| Crystal | Symmetry | System | Theory | Remark | Result |
|---|---|---|---|---|---|
| Mo(110) with half a monolayer of O adsorbed at three-fold hollows in a (2×1) pattern | - | N atom (bonded to 2 H and N, and to Mo of the surface; one of 2 alike) of intact adsorbed N2H4, θ = 0.89 nm⁻² | PBEsol ΔSCF on r2SCAN+rVV10 geometries | not checked against measurements | core-level N 1s binding-energy shift (relative to N bonded to 2 H and N in gaseous N2H4, after adding the adsorbate-free surface's work function) 0.33 eV |
| beta-Si₃N₄ | - | Al_Si–V_N pair, charge 0, on the N site with 3 Si at 1.73 Å, atom: N with 2 Si at 1.69 to 1.70 Å and 1 Al at 1.81 Å, 1.8 Å from the defect | r2SCAN ΔSCF | such values missed their lab check | core-level N 1s binding-energy shift (relative to the same site in the perfect crystal) -0.73 eV; core-level N 1s binding-energy shift (relative to the mean over N's sites in the perfect crystal) -0.63 eV; initial-state part of the N 1s shift (relative to the same site in the perfect crystal) -0.70 eV; final-state (screening) part of the N 1s shift (relative to the same site in the perfect crystal) -0.03 eV |
| amorphous HfO₂ with 6.7 OH groups/nm² | - | N atom (bonded to 2 H and C, and to Hf of the surface) of intact adsorbed BuNH2, θ = 0.84 nm⁻² | HSE06 ΔSCF on r2SCAN+rVV10 geometries | not checked against measurements; one small patch, and a learned potential made the glass | core-level N 1s binding-energy shift (relative to N bonded to 2 H and C in gaseous BuNH2) -0.22 eV |
| O-enriched TiN(001)/monoclinic ZrO₂(010)/TiN(001) heterostructure (O excess of 5.5 nm⁻²) | - | N atom (bonded to 1 N at 1.37 Å and 3 Ti at 2.06 to 2.08 Å; bonded to the added N; in the electrode's outer plane) at interstitial N (0.7 Å outside the electrode's outer plane) in a stack | r2SCAN ΔSCF | atoms' shifts narrowly missed their lab check; one small model of the interface; includes a wider rearrangement of the stack | core-level N 1s binding-energy shift (relative to the same atom without the defect) 1.07 eV |
| Al₂O₃ on (0001)-oriented GaN | - | N atom (bonded to 1 H at 1.01 Å and 3 Ga at 1.96 to 1.97 Å; bonded to the added H; 1.3 Å into the GaN from the interface at the N face (000-1) of GaN) at interstitial H (charge +1; 2.3 Å into the GaN from the interface at the N face (000-1) of GaN) in a stack | PBEsol ΔSCF on HSE06 geometries | atoms' shifts narrowly missed their lab check; one small model of the interface; the glass has partly ordered | core-level N 1s binding-energy shift (relative to the same atom without the defect) 1.03 eV; initial-state part of the N 1s shift (relative to the same atom without the defect) 0.66 eV; final-state (screening) part of the N 1s shift (relative to the same atom without the defect) 0.37 eV |
| clean C54-TiSi₂(001) | - | N atom (bonded to 2 Si and 3 Ti of the surface) of reacted NF3 (split into N (on Si and Ti), F (on Si) and 2 × F (on Ti)), θ = 0.64 nm⁻² | RPBE ΔSCF on r2SCAN+rVV10 geometries | not checked against measurements; the thin slab distorts; the surface is metastable, as it has a lower form; other products may be lower | core-level N 1s binding-energy shift (relative to N bonded to 3 F in gaseous NF3, after adding the adsorbate-free surface's work function) -12.76 eV |
| surface of dried amorphous SiO₂, with exposed Si atoms under strain and 1.4 free OH per square nanometre | - | N atom (bonded to 2 H and C, and to Si of the surface) of intact adsorbed BuNH2, θ = 0.69 nm⁻² | r2SCAN ΔSCF on r2SCAN+rVV10 geometries | not checked against measurements; one small patch, and a learned potential made the glass; the surface is metastable, as it has a lower form | core-level N 1s binding-energy shift (relative to N bonded to 2 H and C in gaseous BuNH2) 2.72 eV; initial-state part of the N 1s shift (relative to N bonded to 2 H and C in gaseous BuNH2) 3.79 eV; final-state (screening) part of the N 1s shift (relative to N bonded to 2 H and C in gaseous BuNH2) -1.07 eV |
| hydroxylated alpha-phase Al₂O₃ (0001) with 15.3 × 10¹⁴ bridging OH groups per cm² | - | N atom (bonded to H, and to O of the surface; accepting 2 H bonds from O) of intact adsorbed NH, θ = 0.73 nm⁻² | PBEsol ΔSCF on r2SCAN+rVV10 geometries | not checked against measurements; at best metastable, as a reacted form is lower; less sure, as electrons probably drifted into a level that the hole pulls down | core-level N 1s binding-energy shift (relative to N bonded to 3 H in gaseous NH3) -3.27 eV |
| Ru(0001) with 1 ML of H in fcc sites | - | N atom (bonded to 2 H and C, and to Ru of the surface) of intact adsorbed BuNH2, θ = 0.99 nm⁻² | RPBE ΔSCF on r2SCAN+rVV10 geometries | not checked against measurements | core-level N 1s binding-energy shift (relative to N bonded to 2 H and C in gaseous BuNH2, after adding the adsorbate-free surface's work function) -0.52 eV |
| InGaZnO₄ | P2/m | Al_Zn–N_O pair, Ga and Zn ordered in rows, charge 0, on the O site with 2 Ga at 1.89 to 1.90 Å and 2 Zn at 1.99 to 2.34 Å, atom: N with 2 Ga at 1.89 Å, 1 Zn at 1.95 Å and 1 Al at 1.99 Å, part of the defect | HSE06 ΔSCF on r2SCAN geometries | such values missed their lab check | core-level N 1s binding-energy shift (relative to N on O's site at charge -1) 0.80 eV |
| zincblende GaAs | - | N_As–V_As pair, charge +1, atom: N with 4 Ga at 1.97 to 2.11 Å, part of the defect | HSE06 ΔSCF on r2SCAN geometries | such values missed their lab check; one k-point can split like atoms by about 0.3 eV | core-level N 1s binding-energy shift (relative to N on As's site at charge 0) 0.37 eV |
| diamond cubic Si | Fd-3m | interstitial N next to interstitial O, charge -1, atom: N with 3 Si at 1.72 to 1.76 Å, part of the defect | HSE06 ΔSCF on r2SCAN geometries | such values missed their lab check; one k-point can split like atoms by about 0.3 eV | core-level N 1s binding-energy shift (relative to N on Si's site at charge -1) -0.48 eV |
| amorphous HfO2 between TiN(001) electrodes with 5.2 more O per nm² | - | N atom (bonded to 1 Al at 1.86 Å and 3 Ti at 1.97 to 2.03 Å; bonded to the added Al; in the electrode's outer plane) at Al on Ti's site (0.9 Å outside the electrode's outer plane) in a stack | PBEsol ΔSCF on r2SCAN geometries | atoms' shifts narrowly missed their lab check; one small model of the interface; the stack has a lower, rebuilt form; includes a wider rearrangement of the stack; atoms move off their sites | core-level N 1s binding-energy shift (relative to the same atom without the defect) -0.51 eV; initial-state part of the N 1s shift (relative to the same atom without the defect) -0.71 eV; final-state (screening) part of the N 1s shift (relative to the same atom without the defect) 0.20 eV |
| SiO₂/Si₃N₄ stack (structure 2) | - | N atom (bonded to 3 Si at 1.62 to 1.75 Å; 1.6 Å from the defect's centre; 6.2 Å into the amorphous Si3N4 from the interface) at a Si dangling bond (backed by three N) (charge +1; 6.4 Å into the amorphous Si3N4 from the interface) in a stack | r2SCAN ΔSCF on HSE06 geometries | atoms' shifts narrowly missed their lab check; one small model of the interface | core-level N 1s binding-energy shift (relative to the same atom without the defect) 1.17 eV |
| β-Ga₂O₃ | C2/m | N_O–Si_Ga pair, charge 0, on the O site with 4 Ga at 1.87 to 2.07 Å and the Ga site with 4 O at 1.84 to 1.87 Å, atom: N with 1 Si at 1.70 Å and 3 Ga at 1.98 to 2.05 Å, part of the defect | PBEsol ΔSCF on r2SCAN geometries | such values missed their lab check | core-level N 1s binding-energy shift (relative to N on O's site at charge -1) 0.59 eV |
| pseudomorphic Al0.25Ga0.75N on GaN(0001) | - | N atom (bonded to 1 H at 1.00 Å, 1 Al at 1.91 Å and 2 Ga at 1.97 Å; bonded to the added H; 3.9 Å into the Al0.25Ga0.75N from the interface at the N face (000-1) of GaN) at interstitial H (charge +1; 4.9 Å into the Al0.25Ga0.75N from the interface at the N face (000-1) of GaN) in a stack | PBEsol ΔSCF on HSE06 geometries | atoms' shifts narrowly missed their lab check; one small model of the interface; the alloy is an ordered stand-in | core-level N 1s binding-energy shift (relative to the same atom without the defect) 1.13 eV; initial-state part of the N 1s shift (relative to the same atom without the defect) 0.73 eV; final-state (screening) part of the N 1s shift (relative to the same atom without the defect) 0.40 eV |
| 4H-SiC | P63mc | As on Si's site next to interstitial N, 4H polytype, charge 0, on the Si site with 4 C at 1.89 to 1.90 Å, atom: N with 1 C at 1.42 Å and 3 Si at 1.65 to 2.02 Å, part of the defect | PBEsol ΔSCF on r2SCAN geometries | such values missed their lab check | core-level N 1s binding-energy shift (relative to N on C's site at charge +1) -2.30 eV |
| AlN(10-10) (clean surface) | - | N atom (in C4H13N2Si; bonded to 2 C and Si, and to Al of the surface) of reacted SiH(NMe2)3 (split into C4H13N2Si (on Al and N) and C2H6N (on Al)), θ = 1.08 nm⁻² | PBEsol ΔSCF on r2SCAN+rVV10 geometries | not checked against measurements; other products may be lower | core-level N 1s binding-energy shift (relative to N bonded to 2 C and Si in gaseous SiH(NMe2)3) 0.56 eV |
| Si₃N₄ on polar Al₀.₂₅Ga₀.₇₅N surfaces | - | N atom (bonded to 2 Si at 1.64 to 1.65 Å with an angle of 137°; 3.0 Å from the defect's centre; 3.7 Å into the amorphous Si3N4 from the interface at the N face (000-1) of Al0.25Ga0.75N) at an N vacancy (charge -1; 1.8 Å into the amorphous Si3N4 from the interface at the N face (000-1) of Al0.25Ga0.75N) in a stack | PBEsol ΔSCF on HSE06 geometries | atoms' shifts narrowly missed their lab check; one small model of the interface | core-level N 1s binding-energy shift (relative to the same atom without the defect) -2.25 eV; initial-state part of the N 1s shift (relative to the same atom without the defect) -2.34 eV; final-state (screening) part of the N 1s shift (relative to the same atom without the defect) 0.09 eV |
| SiO₂ on polar GaN surfaces | - | N atom (bonded to 1 H at 1.01 Å and 3 Ga at 1.95 to 1.96 Å; bonded to the added H; 3.5 Å into the GaN from the interface at the N face (000-1) of GaN) at interstitial H (charge +1; 2.5 Å into the GaN from the interface at the N face (000-1) of GaN) in a stack | PBEsol ΔSCF on HSE06 geometries | atoms' shifts narrowly missed their lab check; one small model of the interface | core-level N 1s binding-energy shift (relative to the same atom without the defect) 1.05 eV; initial-state part of the N 1s shift (relative to the same atom without the defect) 0.59 eV; final-state (screening) part of the N 1s shift (relative to the same atom without the defect) 0.46 eV |
| wurtzite GaN | P63mc | interstitial F next to interstitial H, charge 0, atom: N with 1 H at 1.01 Å, 3 Ga at 1.89 to 1.97 Å and 1 F at 2.31 Å, 1.0 Å from the defect | r2SCAN ΔSCF | such values missed their lab check | core-level N 1s binding-energy shift (relative to the perfect crystal) 0.51 eV; initial-state part of the N 1s shift (relative to the perfect crystal) 0.03 eV; final-state (screening) part of the N 1s shift (relative to the perfect crystal) 0.48 eV |
| NiAl(110) (clean surface) | - | N atom (bonded to O and Co, and to Ni and Al of the surface) of intact adsorbed Co(CO)3(NO), θ = 1.08 nm⁻² | RPBE ΔSCF on r2SCAN+rVV10 geometries | not checked against measurements | core-level N 1s binding-energy shift (relative to N bonded to O and Co in gaseous Co(CO)3(NO), after adding the adsorbate-free surface's work function) -5.36 eV |
| Si₃N₄ on polar GaN surfaces | - | N atom (bonded to 2 Si at 1.74 to 1.76 Å and 1 Ga at 1.90 Å; 3.0 Å from the defect's centre; 1.1 Å into the amorphous Si3N4 from the interface at the Ga face (0001) of GaN) at an N vacancy (charge +1; 1.4 Å into the GaN from the interface at the Ga face (0001) of GaN) in a stack | HSE06 ΔSCF | atoms' shifts narrowly missed their lab check; one small model of the interface | core-level N 1s binding-energy shift (relative to the same atom without the defect) 0.47 eV |
| Si₄O₅N₂-covered Si(001) | - | N atom (bonded to 4 Si at 1.78 to 1.89 Å; 1.9 Å from the defect's centre; 0.5 Å into the amorphous Si4O5N2 from the interface) at a Si dangling bond (backed by two N and one O) (charge +1; 1.4 Å into the amorphous Si4O5N2 from the interface) in a stack | PBEsol ΔSCF on HSE06 geometries | atoms' shifts narrowly missed their lab check; one small model of the interface | core-level N 1s binding-energy shift (relative to the mean line inside the amorphous Si4O5N2 without the defect) 0.99 eV; initial-state part of the N 1s shift (relative to the mean line inside the amorphous Si4O5N2 without the defect) 1.64 eV; final-state (screening) part of the N 1s shift (relative to the mean line inside the amorphous Si4O5N2 without the defect) -0.65 eV |